Calculated properties

When the reaction Ru(chd)(CO)3 → Ru(chd)(CO)2* + CO (neutral ligand's displacement; chd = 1,3-cyclohexadiene) on α-cristobalite SiO2(101) with 4.9 Q3 silanols (single Si-OH) per nm² (slab model with a 1.63 nm² lateral cell) is calculated with transition-state theory on r2SCAN+rVV10 (remark: not checked against measurements), the log10 k (s⁻¹) for barrier crossing from the adsorbed state, 100 °C is -6.7, the log10 k (s⁻¹) for barrier crossing from the adsorbed state, 200 °C is -2.3, the log10 k (s⁻¹) for barrier crossing from the adsorbed state, 300 °C is 0.5 and the log10 k (s⁻¹) for barrier crossing from the adsorbed state, 400 °C is 2.5.
When the reaction Si-H* + AlEt3 → Si-AlEt2* + C2H6 (ligand exchange on a hydrogen-ended surface) on H-saturated Si(100)-(2×1) dimer surface, one H per dimer atom (slab model with a 1.18 nm² lateral cell) is calculated with transition-state theory on rev-vdW-DF2//r2SCAN+rVV10 (remark: not checked against measurements), the log10 k (s⁻¹) for barrier crossing from the adsorbed state, 100 °C is 2.0, the log10 k (s⁻¹) for barrier crossing from the adsorbed state, 200 °C is 4.2, the log10 k (s⁻¹) for barrier crossing from the adsorbed state, 300 °C is 5.7 and the log10 k (s⁻¹) for barrier crossing from the adsorbed state, 400 °C is 6.7.
We ran transition-state theory on r2SCAN+rVV10 on the etch step (*Ge)(*GeH)(*Si)SiF + HF(g) + H2O(g) → (*Ge)(*GeH)SiF2 + *SiH + H2O(g) (HF breaking the Si-Si back bond, with H2O as the proton's relay) on Si0.5Ge0.5(100)-(2×1), with one H on each dimer atom (at the Si that starts bonded to F at 1.61, Si at 2.36, Ge at 2.40 and Ge at 2.46 Å, whose 2.36 Å bond breaks, 1.22 nm² cell) (remark: this method missed its lab check on barriers; one random arrangement of the alloy) and found that its log₁₀ of the surface reaction rate constant k (s⁻¹) from the adsorbed state at 25 °C is -7.3, its log₁₀ of the surface reaction rate constant k (s⁻¹) from the adsorbed state at 250 °C is 0.6 and its log₁₀ of the surface reaction rate constant k (s⁻¹) from the adsorbed state at 600 °C is 4.7.
When the etch step (*N)2(*NH)TiF + HF(g) + H2O(g) → (*N)2TiF2···*NH2 + H2O(g) (HF adding across the Ti-N back bond (to *NH), with H2O as the proton's relay; Ti in place of the reacting Si atom) on β-Si3N4(0001) with 6.0 NH2 and 6.0 NH per nm² (1.50 nm² cell) is calculated with transition-state theory on RPBE//r2SCAN+rVV10 (remark: r2SCAN+rVV10 missed its lab check on barriers; a lower path may exist), the log₁₀ of the surface reaction rate constant k (s⁻¹) from the adsorbed state at 25 °C is -8.0, the log₁₀ of the surface reaction rate constant k (s⁻¹) from the adsorbed state at 250 °C is 0.8 and the log₁₀ of the surface reaction rate constant k (s⁻¹) from the adsorbed state at 600 °C is 5.4.
We ran transition-state theory on HSE06-D3(BJ)//r2SCAN+rVV10 with a CCSD(T) cluster correction on the etch step (*Ge)3GeH + H2O(g) + NH3(g) → (*Ge)3Ge(OH) + H2(g) + NH3(g) (H2O replacing H, with NH3 as the proton's relay) on Ge(111), with one H on each top Ge atom (1.25 nm² cell) (remark: r2SCAN+rVV10 missed its lab check on barriers) and found that its log₁₀ of the surface reaction rate constant k (s⁻¹) from the adsorbed state at 25 °C is -17.2, its log₁₀ of the surface reaction rate constant k (s⁻¹) from the adsorbed state at 250 °C is -5.4 and its log₁₀ of the surface reaction rate constant k (s⁻¹) from the adsorbed state at 600 °C is 0.8.
We ran transition-state theory on ωB97M-V//r2SCAN+rVV10 on the reaction O-H* + O-SiH2Cl* → (O)2SiH2* + HCl (later ligand exchange; following O-H* + SiH2Cl2 → O-SiH2Cl* + HCl; the grafted Si is bonded to one O of the surface) on amorphous InGaZnO4 with 6.9 OH/nm² (slab model with a 1.16 nm² lateral cell) (remark: r2SCAN+rVV10 missed its lab check on barriers; may be largely strain; one patch of a glass that a learned potential made) and found that its decadic logarithm of the kinetic constant for passing over the barrier, k in s⁻¹, at 100 °C is 1.7, its decadic logarithm of the kinetic constant for passing over the barrier, k in s⁻¹, at 200 °C is 3.7, its decadic logarithm of the kinetic constant for passing over the barrier, k in s⁻¹, at 300 °C is 4.9 and its decadic logarithm of the kinetic constant for passing over the barrier, k in s⁻¹, at 400 °C is 5.8.